With DD-PBE0 on HSE06 geometries, we obtain for a lattice vacancy neighboring Sb at a substitutional site in Ge (at the measured lattice, charge 0, spin 1/2, about Cs symmetry, nucleus: Ge with 4 Ge at 2.45 to 2.47 Å, 4.09 Å from the atom with the most spin) (remark: the isotropic part lacks core polarization) an isotropic ⁷³Ge hyperfine coupling a of -14.2 MHz and an axial ⁷³Ge hyperfine coupling b (A∥ = a + 2b) of -1.87 MHz.

Calculations on a substitutional Cr impurity at the Ge site in rutile GeO2 (space group P4_2/mnm, no. 136) (charge +1, spin 1/2, about D2h symmetry, nucleus: Ge with 6 O at 1.86 to 1.92 Å, 3.44 Å from the atom with the most spin, mean of 4 alike) with r²SCAN on HSE06 geometries (remark: the isotropic part lacks core polarization) yield an isotropic ⁷³Ge hyperfine coupling a of -2.05 MHz and an axial ⁷³Ge hyperfine coupling b (A∥ = a + 2b) of -0.12 MHz.